Simulation summary

Formula	Space group	Method	Result
GeSi	P-6m2, #187	r²SCAN	highest hole effective mass in any crystal direction 0.53 m₀; density of states effective mass of holes mdh 0.57 m₀; energy separation to the next band at the valence band maximum 0.00 eV; minimum VB1–VB2 splitting over states near the VBM 0.00 eV; conduction-band complexity factor 12.0
Cd(OH)Br	P63mc, #186	HSE06	calculated bandgap 2.90 eV